1. amorphous InGaZnO4 of low density (5.53 g/cm³), Zn atom (bonded to 5 O at 1.92 to 2.30 Å), defect-free, quenched sample 5: LAK on r²SCAN geometries (remark: such values missed their lab check; a learned potential made the glass) quadrupole coupling C_Q of ⁶⁷Zn 16.8 MHz